According to PBEsol, the band of the bend of OH bonded to three Al (the highest in wavenumber of 4 such; 3 modes per cell) at the reacting site after the step O-H* + HfCl4 → O-HfCl3* + HCl on hydroxyl-covered α-Al<sub>2</sub>O<sub>3</sub>(1-102) with terminal OH at 4.1/nm² and bridge-bonded OH at 4.1/nm² (slab model with a cell area of 1.2 nm²) (remark: not checked against measurements; the product may have lower forms) has an infrared intensity (per cell, field normal to the surface) of 32 km/mol.
At the r2SCAN+rVV10 level, the band of the antisymmetric Si-C stretch of CH3 bonded to Si (mixed with the rock of CH3 bonded to Si; one mode per cell) at the reacting site after the step SiMe3(NMe2) → SiMe3* + NMe2* on pristine Ag(111) (slab model with a cell area of 1.2 nm²) (remark: not checked against measurements; the product may have lower forms) shows an infrared intensity (per cell, field normal to the surface) of 0.0 km/mol.